the Al recoil in GaAs under +2.5% strain was studied in VASP (LDA), where its threshold displacement energy equals 7.16 eV, its activation energy E_a for return to the lattice site equals 0.389 eV and its relaxation volume of the pair equals -0.743 Å³.

the Sn recoil in GaSb under +1% strain was studied in VASP (LDA), where its threshold displacement energy equals 8.16 eV, its activation energy E_a for return to the lattice site equals 0.528 eV and its relaxation volume of the pair equals -8.23 Å³.

the In recoil in InAs under −1% strain was studied in VASP (LDA), where its threshold displacement energy equals 8.77 eV, its activation energy E_a for return to the lattice site equals 0.542 eV and its relaxation volume of the pair equals -15.7 Å³.

Within PBEsol Born-Oppenheimer dynamics, the In recoil in AlAs under +2.3% strain is found to have a threshold displacement energy of 7.77 eV.

the Hg recoil in GaP under −1% strain was studied in VASP (LDA), where its threshold displacement energy equals 11.0 eV, its FP formation energy equals 5.02 eV, its activation energy E_a for return to the lattice site equals 0.145 eV and its relaxation volume of the pair equals -5.52 Å³.